Simulation summary

According to DFT (PBEsol), PbSnSi₂O₈ (space group Imm2, no. 44) has a m_e* of 0.22 mₑ.